DFT results

Compound	System	Theory	Remark	A_iso(²⁹Si) [MHz]	²⁹Si anisotropic HFCC A_aniso (A∥ = A_iso + 2A_aniso) [MHz]
Si	substitutional carbon dopant neighboring nitrogen in an interstitial position (C_{Si}–N_{i}), charge 0, spin 1/2, about C1 symmetry, nucleus: Si with 4 Si at 2.36 to 2.44 Å, 5.74 Å from the atom with the most spin	r2SCAN on HSE06 geometries	the isotropic part lacks core polarization	-69.2	-5.14